Compound & Space group & Case & Functional & Remark & Result \\
\hline
HF-mediated In–P bond scission in the InP model cluster In(OH)₂(H₂O)-PH₂ in water & - & extra explicit waters: 4, etchant: 1 M, path: new group binds to the metal first & PBE0-D3(BJ)/SMD//B3LYP-D4 & this method missed its lab check; includes the metal's uptake of water; the metal may hold too few waters & Gibbs free energy of the reactant complex relative to the separated reactants at 25 °C -23.4 kJ/mol; G_rel of the first TS (H transfer) at 25 °C, referenced to the free reactants 38.1 kJ/mol; Gibbs free energy of Int-1 referenced to reactants at infinite separation, bond whole, no new group besides water on the metal, T = 25 °C 15.0 kJ/mol; ΔG(separated reactants → transition state 2) for forming the In–F bond at 25 °C 40.3 kJ/mol; G_rel of intermediate 2 after coordination of a new non-water ligand to the metal and before bond cleavage (25 °C, reference: separated reactants) 5.7 kJ/mol; Gibbs free energy of TS3 (In-P bond cleavage) relative to the separated reactants at 25 °C 15.1 kJ/mol \\
zinc-blende BN & - & pair made of Be incorporated on the B sublattice and Be incorporated on the B sublattice (Be_B–Be_B), charge -1, spin 1/2, about C2v symmetry, nucleus: B with 4 N at 1.53 to 1.57 Å, 2.95 Å from the atom with the most spin, mean of 4 alike & r2SCAN on HSE06 geometries & - & nuclear quadrupole coupling constant of ¹¹B -0.47 MHz; local spin population from Voronoi analysis -0.003 electrons \\
Ga₂O₃ in the amorphous state & - & O atom (bonded to 3 Ga; 3.96 Å from the defect) at an O vacancy holding one H (charge +1; as H on metal; the missing O was bonded to 3 Ga; nearest metals Ga at 1.7 Å, Ga at 1.9 Å, Ga at 2.8 Å, Ga at 2.9 Å and Ga at 3.2 Å) & DFT-r2SCAN & not checked against measurements; a learned potential made the glass; without the cell's charged background, about 0.2 eV higher per unit of positive charge; with the core hole its sign may differ & O 1s XPS binding energy shift (initial-state approximation) referenced to the mean of all O sites in the defect-free film 0.55 eV; initial-state oxygen 1s core-electron binding energy minus that of the same atom without the defect 0.09 eV \\
ZrO₂ in the tetragonal P42/nmc structure with Tb replacing 12.5% of the cations, charge-balanced by vacancies on 3.12% of the O sites & - & zero pressure, one Zr₂₈Tb₄O₆₂ SQS & DFT-r2SCAN & not checked against measurements; the tetragonal cell is distorted, and is tetragonal only on average & mean high-frequency relative permittivity 4.94 \\
F-for-N substitution in amorphous HfO₂ and amorphous SiO₂ sandwiched between TiN(001) electrodes with 1.7 extra O per nm² & - & in the electrode's outer plane at interface 1 (with the amorphous HfO2), at a site bonded to 5 Ti, 8.6×10¹³ per cm² & DFT-PBEsol & one site in one model; only its sign was checked against measurements & change in electron barrier height, ΔΦ_B,n (positive = higher EWF) -0.08 eV \\
InP & F-43m & Al on In's site at the P core of the 30° Shockley partial, Burgers vector 1/6⟨112⟩, line along ⟨110⟩, glide plane (111), core structure: glide set, with its core atoms paired along the line, one defect per 16.7 Å of line & DFT-r2SCAN & - & d_NN(Al) at the dislocation core, q = 0 2.35 Å; Löwdin charge on Al at the dislocation core in charge state 0 0.41 e; lowest-energy site to core center distance (q = 0) 6.5 Å; percentage excess in Voronoi volume, in the pristine core, at its preferred site in charge state 0 -2.6 % \\
hydroxyl-terminated hexagonal La₂O₃(0001) with a surface OH density of 10.0 nm⁻² & - & reaction OH* + tBuOH → OtBu* + H2O (surface group's replacement), 1.20 nm² slab cell & r2SCAN+rVV10 & not checked against measurements; the product isn't quite the equation's & overall reaction energy, from separated reactants to separated products 0.00 eV; energy of reaction from isolated reactants to adsorbed products, before any product desorbs -0.70 eV; desorption energy of the gas-phase product 0.71 eV \\
ruthenium interstitial in amorphous CaMgSi₂O₆ & - & charge state 0, averaged over cells & DFT-r2SCAN & a learned potential made the glass & atoms-in-molecules charge of Ru in the pre-migration state 0.23 e; M_tot (initial state of migration) 1 μ_B; Ru nearest-neighbor distance before migration 2.06 Å; elastic strain energy of the glass network at the start of migration 5.53 eV \\
Ni₃Al & Pm-3m, cubic & Pᵢ migration, via a kick-out step in which P replaces a lattice Ni atom & PBEsol + harmonic transition-state theory on rescaled r2SCAN geometries and vibrations & not checked against measurements; run without spin, though r2SCAN would give the crystal moments; most of the impurity would be trapped at vacancies, so a measured diffusivity would be lower & log10 of the diffusion coefficient in m²/s at 100 °C -30.3; log10 of the diffusion coefficient in m²/s at 400 °C -19.2; log10 of the diffusion coefficient in m²/s at 800 °C -14.1; activation energy for diffusion from the Arrhenius slope at 400 °C 1.84 eV; log10 of the diffusion pre-exponential factor D_0 (m²/s) at 400 °C -5.5 \\
HfZrO4 & P-1 & Pd on Hf's site, an ordered alloy & DD-RSH-CAM & - & nearest-neighbour Pd–O distance, charge state 0 1.91 Å; Pd off-site displacement, q = 0 0.30 Å; nearest-neighbour Pd–O distance, charge state -1 1.95 Å; Pd off-site displacement, q = -1 0.30 Å; nearest-neighbour Pd–O distance, charge state -2 1.95 Å; Pd off-site displacement, q = -2 0.80 Å \\
initially bare 4H-SiC(11-20) after adsorption of 7.5 Cl per nm² & - & removal of one surface atom as SiCl(g), lateral cell area of 1.07 nm² & r2SCAN+rVV10 & not checked against measurements; an upper bound & removal energy at the easiest site found, with any ligands taken from the surface 4.71 eV \\
stack of HfO₂ (monoclinic, (010) orientation) between TiN(001) electrodes with its oxygen content raised by 7.5 atoms/nm² & - & N atom (bonded to 4 Ti at 2.02 to 2.17 Å and 1 Al at 2.06 Å; bonded to the added Al; 0.3 Å into the electrode from the electrode's outer plane) at Al on Ti's site (in the electrode's outer plane) in a stack & r2SCAN ΔSCF & atoms' shifts narrowly missed their lab check; one small model of the interface & N 1s BE (vs. E_F, calibrated to one measured line) 396.11 eV; N 1s binding energy shift with respect to the average peak position within the electrode without the defect -0.95 eV \\
amorphous In-Ga-Zn-O (In:Ga:Zn = 2:3:1) & - & O atom (of a hydroxyl; neighbours Ga at 1.90 Å (which has 4 O), In at 2.24 Å (6 O), In at 2.57 Å (4 O); H at 0.989 Å; 0.99 Å from the defect) at interstitial H (charge -1; as a hydroxyl; nearest metals Ga at 2.4 Å, Ga at 2.8 Å, Zn at 2.8 Å, In at 2.9 Å and In at 3.1 Å) & LAK on r2SCAN geometries & such values missed their lab check; a learned potential made the glass; it may ionize in a larger cell; metals trap two of the electrons, and in HSE06 such forms are almost never as stable as charge +1; includes a lasting rearrangement of the glass & ¹⁷O QCC (C_Q) 5.54 MHz; η_Q 0.86 \\
initially bare α-MoO₃(010) with 5.4 × 10¹⁴ O atoms/cm² each replaced by 2 Cl & - & reaction O(surface) + Cl2(g) → 2 Cl(surface) + 1/2 O2(g), lateral cell area of 1.29 nm² & r2SCAN+rVV10 & not checked against measurements; a rebuilt layer, which a real surface needn't reach; the slab may be too thin & average reaction energy from zero to this coverage 0.37 eV \\
MoSi2 & I4/mmm & Be migration by the vacancy mechanism, on Si's site, paired with a vacancy of Si & DFT-r2SCAN & not checked against measurements; may not be converged with the cell's size & binding energy of the solute–vacancy pair (positive values mean binding) -0.57 eV \\
bare Ir(111) & - & O atom (in O3Ru; bonded to Ru) of the adsorbed product of the step RuO4 → RuO3* + O*, coverage 0.98 per nm² & PBEsol ΔSCF on r2SCAN+rVV10 geometries & not checked against measurements; the product may have lower forms & O 1s binding energy shift relative to O bonded to Ru in gas-phase RuO₄ (work function of the adsorbate-free surface added) -4.21 eV \\